{"compound": "amorphous ternary oxide containing indium and gallium in a mole ratio of 1 to 2", "system": "O atom (bonded to 3 Ga; 2.57 Å from the defect) at an O vacancy holding two H (charge 0; as two H on metals; the missing O was bonded to 4 Ga; nearest metals Ga at 1.6 Å, Ga at 2.1 Å, Ga at 2.3 Å, Ga at 2.3 Å and Ga at 3.2 Å)", "method": "DFT (r2SCAN)", "remark": "not checked against measurements; a learned potential made the glass; with the core hole its sign may differ", "initial-state O 1s binding-energy shift (relative to its element's mean in the defect-free film) [eV]": 0.07, "initial-state O 1s binding-energy shift (relative to the same atom without the defect) [eV]": 0.02}
{"compound": "NiCl2(10-14)", "system": "reaction Ni(CF3COO)* + Cl* + CF3COOH(g) → Ni(CF3COO)2* + HCl(g) at a top Ni atom (originally bonded to 5 Cl), 1.44 nm² cell", "method": "rev-vdW-DF2//r²SCAN+rVV10", "remark": "not checked against measurements", "reaction energy of the ligand's uptake [eV]": 0.33}